DFT results

compound & symmetry & system & method & remark & result \\
\hline
Sr₃MgIn & C2/c, monoclinic & substitutional Cd impurity at the In site, sublattice concentration 1/6 & r²SCAN & - & density of states within about 0.4 eV of the Fermi level 0.716 states/eV per atom \\
Mn₂AuN & R3̄m, rhombohedral & neutral Au monovacancy, cell size N_atoms = 28 & PBEsol+DMFT & - & largest lasting moment of a d shell in the paramagnet 4.048 μB; largest instantaneous moment of a d shell 4.153 μB \\
LaIn & - & (110)-oriented film, approximately 14 Å thick, with Cd on the outermost In sites & r²SCAN & - & work function 3.06 eV \\
TiNiZnIn(110) surface & F4̄3m, cubic & 6.6 Å thin film & r²SCAN & - & density of states within about 0.2 eV of the Fermi level 0.738 states/eV per atom \\
AlSiO₃ & - & (101̄0)-oriented film, ca. 8 Å thick, in the ordered crystal's own setting, outermost O sites occupied by Te & GGA-PBEsol & - & ionization potential 3.60 eV \\
CoAl₅ & P3̄m1, trigonal & - & TM & - & density of states within about 0.4 eV of the Fermi level 0.483 states/eV per atom; spin polarisation near the Fermi level -17.63 %; largest spin moment on one atom 0.694 μB \\
PtNi2Sn4 & R-3m & - & HSE & - & theoretical band gap 0.00 eV \\
MgHfZn₁₁ & P1̄, triclinic & substitutional Al impurity at the Zn site (next to 10 Zn), sublattice concentration 1/22 & GGA-PBEsol & - & density of states within about 0.4 eV of the Fermi level 0.231 states/eV per atom \\
Nb₂Co₇(001) surface & C2/m, monoclinic & 5.8 Å thin film & GGA-PBEsol & - & net moment 0.84 μB per atom \\
Ta₃Ir & Pm3̄n, cubic & - & GGA-PBEsol & - & density of states within about 0.4 eV of the Fermi level 0.558 states/eV per atom \\
KNaNbOF₅(100) surface & P4/nmm, tetragonal & 8.9 Å thin film & r²SCAN & - & ionization potential 8.32 eV \\
AgCu₃In(001) surface & P1̄, triclinic & 12.1 Å thin film & r²SCAN & - & work function 4.35 eV \\
AgAlS₂ (silver thioaluminate) & Pna2₁, orthorhombic & (010) face, 15.7 Å thin film & mBEEF & doubtful: it includes the strain energy of another functional's geometry & surface energy 0.46 J/m² \\
SrPdIn₂Ga₂ & Cmc2₁, orthorhombic & - & HSE & - & energy of formation -0.51 eV per atom \\
Mg₂Ni₃As & R3̄m, rhombohedral & - & HSE & - & density of states within about 0.4 eV of the Fermi level 0.370 states/eV per atom \\
A15 V₃Pt & Pm3̄n, cubic & substitutional Co impurity at the Pt site, sublattice concentration 1/8 & r²SCAN & - & lattice constant a 4.764 Å; mean distance from the doped site to its 12 nearest neighbours 2.606 Å; change in volume per atom -1.206 % \\